compound & space group & experiment & functional & remark & formation energy [eV per atom] \\
\hline
Mo$_{3}$Cr$_{3}$Ge$_{2}$ & R32, rhombohedral & - & DFT-PBEsol & - & -0.14 \\
B2 SiRu & - & SiRu (phase not stated): formation enthalpy -67 kJ/mol (298 K) & rev-vdW-DF2 & - & -0.59 \\
Ge$_{2}$Zn$_{3}$As$_{2}$O$_{2}$ & I4/mmm, tetragonal & - & SevenNet-0 (machine-learned potential) & - & -0.36 \\
Zr$_{3}$O & R32, rhombohedral & - & DFT (LDA) & doubtful: it includes the strain energy of another functional's geometry & -1.62 \\